Calculated properties

- (0001)-oriented NbCo2Ni surface in R-3m, 18.5 Å film: r2SCAN net magnetic moment μ 0.3 μB per atom
- MgPb2S2Se in P3m1, neutral S vacancy (next to 3 Mg and 3 Pb), 24-atom cell: PBEsol (remark: doubtful) calculated maximum gap around the Fermi energy 0.306 eV
- V3Ga2C in P4132, Si substituting for Ga, 1 in 8: PBEsol ΔE_sub -0.2 eV
- (010)-oriented ScIn2GaN4 surface in Cm, 6.4 Å film: HSE06 E_vac − E_CBM 4.0 eV
- In5AlP4As2 in Pm, Cd atom occupying an Al lattice site (CdAl), 1 in 4: HSE06 calculated maximum gap around the Fermi energy 1.237 eV, calculated HOMO-LUMO gap 0.000 eV
- TaMoSi2C4 in P3m1: r²SCAN+SOC calculated E_g 0.0 eV
- Co6Al5Ge in Cmmm: PET-OMat-S (machine-learned potential) heat of formation -0.5 eV/atom
- TaNb6C2N5 in P-6m2: SevenNet-0 (machine-learned potential) compression modulus 284 GPa